We ran harmonic transition-state theory on RPBE//rev-vdW-DF2 on Zn(C₂H₅)* + RuF₅* → Zn(C₂H₅)F* + RuF₄* on Ru(0001) (remark: further bonds break past the saddle) and found that its log10 of the forward rate constant in s⁻¹ (200 °C, per site at unit coverages) is 9.1, its log10 of the forward rate constant in s⁻¹ (300 °C, per site at unit coverages) is 9.7, its log10 of the forward rate constant in s⁻¹ (400 °C, per site at unit coverages) is 10.1 and its log10 of the backward rate constant in s⁻¹ (300 °C, per site at unit coverages) is 8.7. We ran r2SCAN + spin-orbit coupling + a Boltzmann size-effect model on Ti2InC in P63/mmc (averaged over orientations, single crystal with fully diffuse surfaces) (remark: not checked against measurements; its bulk resistivity comes from a calculation that missed its lab check) and found that its square-wire resistivity at 295 K (5 nm wide) is 102 μΩ cm, its square-wire resistivity at 295 K (10 nm wide) is 60.9 μΩ cm, its square-wire resistivity at 295 K (20 nm wide) is 40.1 μΩ cm and its square-wire resistivity at 295 K (50 nm wide) is 27.8 μΩ cm. We ran BEEF-vdW on rev-vdW-DF2 geometries on an ordered monolayer of the phosphonic acid C10H6F17O3P (R-PO(OH)2 → RPO3* + H2, R = 1H,1H,2H,2H-perfluorodecyl) on pristine TiN(100) (packing density 3.2 molecules/nm², 2 per supercell) (remark: not checked against measurements) and found that its reaction energy per molecule (from the uncoated surface and the gas, negative if favourable) is -3.69 eV and its work function of the uncoated surface is 3.14 eV. We ran LAK ΔSCF on r2SCAN geometries on an In atom (with a share of the trapped electrons; neighbours O at 2.12, 2.23, 2.38 and 2.51 Å; nearest metal Zn at 2.80 Å; 2.46 Å from the defect) at interstitial H (charge -1; as a hydroxyl; nearest metals Ga at 2.4 Å, In at 2.5 Å, Zn at 2.6 Å, In at 2.7 Å and Zn at 2.7 Å) in amorphous InGaZnO4 (cooled at 270 K/ps) (remark: not checked against measurements; a learned potential made the glass; it may ionize in a larger cell; metals trap two of the electrons, and in HSE06 such forms are almost never as stable as charge +1; includes a lasting rearrangement of the glass; without the cell's charged background, about 0.2 eV higher per unit of positive charge) and found that its core-level In 3d binding-energy shift (relative to its element's mean in the defect-free film) is -0.63 eV.